Q: What does r2SCAN+rVV10 give for monoclinic C4H5ErN2O7S (P2_1/c)?
A: The mean Bader atomic volume of erbium is 12.2 Å3, the mean Bader atomic volume of carbon is 7.7 Å3, the mean Bader atomic volume of oxygen is 15.4 Å3, the mean Bader atomic volume of nitrogen is 13.5 Å3, the mean Bader atomic volume of hydrogen is 3.4 Å3 and the mean Bader atomic volume of sulfur is 3.5 Å3.

Q: What does r²SCAN give for Ni6Ga2H (Fm-3m)?
A: The mean Bader atomic volume of nickel is 10.9 Å3, the mean Bader atomic volume of gallium is 11.1 Å3 and the mean Bader atomic volume of hydrogen is 2.7 Å3.